At the r²SCAN on HSE06 geometries level, a complex of Mg replacing B and a N-on-B antisite (Mg_B–N_B) in hexagonal boron nitride (at the measured lattice, charge 0, spin 1/2, about C1 symmetry, nucleus: N with 1 N at 1.41 Å and 2 B at 1.46 to 1.54 Å, 1.41 Å from the atom with the most spin) (remark: in a test radical the isotropic part was over 25% off the all-electron value) shows an isotropic ¹⁴N hfcc of 1.35 MHz and a ¹⁴N anisotropic hyperfine constant b (A∥ = a + 2b) of 4.32 MHz. According to harmonic transition-state theory on r²SCAN+rVV10//rev-vdW-DF2, the reaction Br2* → 2 Br* on Mo/Si-terminated tetragonal MoSi2(110) (remark: the same calculation in rev-vdW-DF2 missed its lab check on barriers; no saddle, as the path falls straight to the products; a reactant or product has no intact minimum) has a common logarithm of the rate constant of the back reaction in s⁻¹ per site, at 300 °C and unit coverages of -11.0. At the r2SCAN meta-GGA level, an In atom (neighbours O at 2.08, 2.23, 2.24, 2.28 and 2.38 Å; H at 1.76 Å; nearest metal In at 3.06 Å; 1.76 Å from the defect) at interstitial H (charge -1; as H on metal; nearest metals In at 1.8 Å, In at 1.9 Å, In at 2.1 Å, Zn at 3.1 Å and In at 3.4 Å) in amorphous In-Zn mixed oxide with a molar In-to-Zn ratio of 5:1 (remark: not checked against measurements; a learned potential made the glass; the structure isn't a minimum in HSE06; usually not the lowest form at this charge; without the cell's charged background, about 0.2 eV higher per unit of positive charge; with the core hole its sign may differ) shows an initial-state In 1s core-level binding energy shift relative to the In average in the defect-free film of 0.41 eV and a defect-induced initial-state shift in the In 1s binding energy of the same atom of -0.16 eV. At the r²SCAN+rVV10 level, a gain peak (mostly the umbrella of CH3 bonded to Al) in the infrared difference spectrum (after less before, reacting groups only, field normal to the surface, 20 cm-1 line width) of the step O-SiMe3* + Al2Me6 → O-Al2Me5* + SiMe4 (earlier: SiMe3(NMe2) binds at O-H and loses NMe2 as HNMe2) on α-cristobalite SiO2(101) with 4.9 single silanols per nm² (1.6 nm² cell) (remark: such values missed their lab check in r2SCAN+rVV10; the product may have lower forms) shows a ν̃_harm of 1219 cm⁻¹.